HSE06 predicts that a film, in (110) orientation, of Ti2NbSb (about 10 Å thick (on the ordered crystal's own axes)) has a density of states N(E) averaged over approximately E_F ± 0.2 eV of 0.581 states/eV per atom.

BLYP predicts that the Ti4Co(100) surface (I4/m) (10.5 Å film) has a density of states N(E) averaged over approximately E_F ± 0.2 eV of 1.305 states/eV per atom.

HSE06 gives the Mn4AlSnC2(11-20) surface (P-6m2) (4.4 Å film) (remark: not the ground state) a density of states N(E) averaged over approximately E_F ± 0.2 eV of 0.208 states/eV per atom, a spin polarization ratio near the Fermi energy of -1.70 % and a largest local spin magnetic moment μ_spin of 3.188 Bohr magnetons.

optB88-vdW gives the SrRh2Ga2(100) surface (P4/nmm) (8.7 Å film) (remark: doubtful) a density of states N(E) averaged over approximately E_F ± 0.2 eV of 0.438 states/eV per atom.

PBEsol+SOC predicts that the (0001) surface of Sm2O3 (P-3m1) (5.8 Å film) has a density of states N(E) averaged over approximately E_F ± 0.2 eV of 2.960 states/eV per atom, a largest local spin magnetic moment μ_spin of 4.997 Bohr magnetons and a maximum absolute local orbital moment of 1.908 Bohr magnetons.

r2SCAN gives the LuCuCoP2(100) surface (I-4m2) (3.8 Å film) a density of states N(E) averaged over approximately E_F ± 0.2 eV of 0.292 states/eV per atom.

r2SCAN gives PtIn4 (P4/nbm) (remark: doubtful) a density of states N(E) averaged over approximately E_F ± 0.2 eV of 0.364 states/eV per atom.

PBEsol predicts that the Ag4Cu(110) surface (P4/nmm) (8.1 Å film) (remark: doubtful) has a density of states N(E) averaged over approximately E_F ± 0.2 eV of 0.237 states/eV per atom.

vdW-DF3-opt1 gives the TiNi2Cu(110) surface (P4/mmm) (8.6 Å film) a density of states N(E) averaged over approximately E_F ± 0.2 eV of 0.515 states/eV per atom.

PBEsol predicts that the Zr2O(010) surface (Pnnm) (8.5 Å film) has a density of states N(E) averaged over approximately E_F ± 0.2 eV of 1.206 states/eV per atom.

PBEsol predicts that the (001) surface of uranium dodecaboride (UB12) (Fm-3m) (3.7 Å film) has a density of states N(E) averaged over approximately E_F ± 0.2 eV of 0.661 states/eV per atom.

r2SCAN gives the Ti4TaRu3Cu2(11-20) surface (R3m) (4.3 Å film) a density of states N(E) averaged over approximately E_F ± 0.2 eV of 1.040 states/eV per atom.

optPBE-vdW gives the Y3Pt2Si3(110) surface (Cmcm) (7.8 Å film) a density of states N(E) averaged over approximately E_F ± 0.2 eV of 0.690 states/eV per atom.

HSEsol predicts that the MgCu5(110) surface (C2/m) (10.0 Å film) has a density of states N(E) averaged over approximately E_F ± 0.2 eV of 0.262 states/eV per atom.

rVV10 gives a sheet of TaW2S6 (Cm) (1 layer) a density of states N(E) averaged over approximately E_F ± 0.2 eV of 0.331 states/eV per atom.

PBEsol predicts that the (101) surface of Sc2Rh4Pt2B (I4/mmm) (13.8 Å film) has a density of states N(E) averaged over approximately E_F ± 0.2 eV of 0.936 states/eV per atom.